Sc4FeCoSi2Ge2 (Cm)
functional: SevenNet-0 (machine-learned potential)
average volume per atom: 17 A^3/atom

ReCoSr$_{2}$O$_{6}$ (#14), neutral Co on the Sr site, 40-atom supercell
functional: WC
remark: not the ground state
net spin magnetisation per cell: 11 μB
maximum local spin moment: 2.382 μB

Hg$_{2}$Cd$_{5}$MgTe$_{8}$ (#6)
functional: LDA
density of electronic states g(E) within roughly 0.4 eV on either side of the Fermi level: 0.431 states/eV per atom

Zn$_{2}$Hg$_{3}$CdTe$_{6}$ (#6)
functional: vdW-DF-cx
computed ε(lowest unoccupied) − ε(highest occupied): 0.070 eV

Al$_{4}$Ni$_{3}$Ru$_{2}$Ti, (110) thin film, roughly 8 angstroms thick
functional: HSE12s
work function Φ: 4.6 eV

TiRu5Si4 (P4/mmm)
functional: SOGGA
density of electronic states g(E) within roughly 0.2 eV on either side of the Fermi level: 0.230 states/eV per atom

Ti3Ru8Al5 (I4mm), Sn substituting for Al (site 1 of 5), 1 in 10
functional: r2SCAN+D3(BJ)
substitutional energy: 0.9 eV

Hf$_{3}$N (#182), Zr substitutional on Hf, 1 in every 18 substituted
functional: optB88-vdW
density of electronic states g(E) within roughly 0.4 eV on either side of the Fermi level: 0.576 states/eV per atom